Task: estimate the RPBE//rev-vdW-DF2 result for the reaction C2* → 2 C* on Al/Co-terminated CoAl(110) precovered with 14.3 Al per nm² (slab area 0.91 × 10⁻¹⁴ cm² per cell) (remark: not checked against measurements; an adsorbed state may be short-lived; the surface itself rearranges).
Answer: ΔE of reaction with adsorbates at infinite separation -0.49 eV

Q: What does DFT (PBEsol) give for the band of the rock of CH3 bonded to Si (the highest in wavenumber of 3 such; 3 modes per cell) at the reacting site before the step O-SiMe3* + AlCl3 → O-AlCl2* + SiMe3Cl (earlier: SiMe3(NMe2) binds at O-H and loses NMe2 as HNMe2) on α-cristobalite SiO$_2$(101) slab bearing 4.9 single silanols (≡Si-OH) per square nanometer of surface (computational cell 1.6 nm² in area) (remark: not checked against measurements; rough, from few k-points)?
A: The I$_{IR}$ per cell (in-plane, x + y) is 390 km/mol.

Task: estimate the PBEsol on HSE06 geometries result for a complex of gallium-site magnesium and gallium-site germanium in monoclinic gallium oxide (charge +1, spin 1/2, on the Ga site with 4 O at a mean 1.84 Å and the Ga site with 6 O at a mean 2.00 Å, about C1 symmetry, nucleus: Ga with 4 O at 1.82 to 1.91 Å, 3.27 Å from the atom with the most spin) (remark: the isotropic part lacks core polarization).
Answer: isotropic hf interaction constant a of ⁶⁹Ga -35.6 MHz and Ga-69 dipolar hyperfine constant A$_{dip}$ (A∥ = A$_{iso}$ + 2A_dip) 1.02 MHz

Task: estimate the DFT (PBEsol) result for the band of the rock of CH2 bonded to C and Ir (mixed with the rock of CH3 bonded to C; 2 modes per cell) at the reacting site after the step ZnEt* → Zn* + Et* (earlier: ZnEt2 dissociates at its bond to Et) on adsorbate-free Ir(111) (computational cell 1.0 nm² in area) (remark: such values missed their lab check in r2SCAN+rVV10; the product may have lower forms).
Answer: intensity-weighted band center in the harmonic approximation 623 1/cm

Task: estimate the RPBE//rev-vdW-DF2 result for the reaction HCOOH* → HCO* + OH* on Ru(10-15) precovered with 1.2 dmbd per nm² (1.69 nm² cell, dmbd: 2,3-dimethylbutadiene) (remark: not checked against measurements; an adsorbed state may be short-lived).
Answer: ΔE of reaction with adsorbates at infinite separation -0.83 eV

Q: What does HSE06 on r2SCAN+rVV10 geometries give for orthorhombic antipolar HfO$_2$ (space group No. 61, Pbca) containing calcium on 6.25% of its cation sites and charge-balancing oxygen vacancies on 3.12% of its O sites (polar-phase (111) in-plane lattice, ε$_∥$ = -2%, this phase in its lowest-energy epitaxial orientation, single quasirandom Hf$_{30}$Ca$_2$O$_{62}$ supercell) (remark: not checked against measurements)?
A: The computed VBM–CBM gap (counting any defect levels) is 5.60 eV.

Q: What does HSE06-D3(BJ)//r2SCAN+rVV10 give for the ligand transfer F* + GaCl3 → Cl* + GaFCl2, which hands Cl to a top Zr atom (originally bonded to 6 F) on β-ZrF4(100) (1.54 nm² cell) (remark: not checked against measurements)?
A: The E$_{ads}$ before reaction (negative = bound) is -1.22 eV, the ΔE$_{rxn}$ (separated reactants → separated products) is 0.60 eV, the reaction energy before product desorption, relative to the separated reactants is -0.81 eV and the ΔE$_{des}$ of the gaseous product is 1.42 eV.

Q: What does ωB97M-V/SMD//B3LYP-D4 give for Si nitride Si-N scission by HF (Si(OH)$_3$-NH$_2$ cluster, aqueous phase) (4 additional explicit water molecules, 1 M etchant, associative mechanism) (remark: this method missed its lab check)?
A: The electronic energy of the reactant complex relative to the isolated reactants is -69.4 kJ/mol, the electronic energy ΔE of the first TS (formation of the silicon-fluorine bond) with the isolated reactants as zero is -62.5 kJ/mol, the electronic energy of the intermediate (IM, adduct) relative to the separated-reactant asymptote is -125.4 kJ/mol, the TS2 electronic energy (Si-N bond breaks, vs. free reactants) is -94.6 kJ/mol and the electronic energy of the product complex relative to the isolated reactants is -116.5 kJ/mol.

Q: What does PBEsol on HSE06 geometries give for a complex of a copper interstitial defect and hafnium-site silicon in monoclinic hafnium oxide in P2$_1$/c (charge +2, spin 1/2, about C1 symmetry, nucleus: Cu with 5 O at 1.91 to 2.24 Å, 1 Si at 2.52 Å and 1 Hf at 2.74 Å, part of the defect and with the most spin) (remark: not checked against measurements)?
A: The ⁶³Cu quadrupole coupling constant C$_Q$ is 37.6 MHz.

Task: estimate the r2SCAN meta-GGA result for Si-site Re impurity at the 30-degree Shockley partial dislocation in Si (silicon) in Fd$\bar{3}$m (Burgers vector 1/6⟨112⟩, line along ⟨110⟩, glide plane (111), core structure: glide set, with its core atoms paired along the line, one defect per 15.4 Å of line) (remark: not checked against measurements).
Answer: core-site defect level (0/-1) above bulk E$_v$ 0.26 eV and charge transition level ε(0/-1) in the bulk, relative to the VBM 0.21 eV

Task: estimate the r2SCAN-D4/SMD//B3LYP-D4 result for Si-Si bond cleavage in SiF$_3$-SiH(SiH$_3$)$_2$ (a cluster model of silicon) by HF in aqueous solution (3 additional explicit water molecules, 1 M etchant, associative mechanism) (remark: this method missed its lab check; the change with temperature is unreliable; B3LYP-D4 and ωB97M-V disagree, so the saddle may be misplaced; a lower path may exist).
Answer: base-10 logarithm of the per-bond Eyring rate in s⁻¹ at 80 °C and an etchant concentration of 1 mol L⁻¹ 0.3

Q: What does HSE06 hybrid DFT give for the •Ge≡Ge3 defect near the GeO$_2$/Ge(110) interface (depth in Ge = 0.9 Å, relative to interface 1) (remark: one site in one model; this method missed its lab check)?
A: The one third of the trace of the 73Ge hyperfine tensor A, atom with the most spin, charge state 0 is -152.5 MHz.